{"formula": "rock-salt BaO", "sg": "Fm-3m", "xc": "PBE", "calculated smallest valence-to-conduction band gap at the same k-point [eV]": 2.107, "experiment": "smallest direct gap 3.98 eV (NaCl type, single crystal, 2 K, direct gap at X point)"}
{"formula": "hcp lutetium", "xc": "PBEsol", "electronic density of states near the Fermi level (within about 0.2 eV) [states/eV per atom]": 1.735, "mean Fermi speed [10⁵ m/s]": 2.953}
{"formula": "ordered Ge0.2Si0.8C", "sg": "No. 160", "case": "on the lattice of SnSi4C5", "xc": "PBE", "hole effective mass (harmonic mean over directions) [m0]": 0.552}
{"formula": "ordered MgZr0.5Ti0.5O3", "sg": "No. 99", "xc": "PBEsol", "volume per atom [Å³/atom]": 13.1}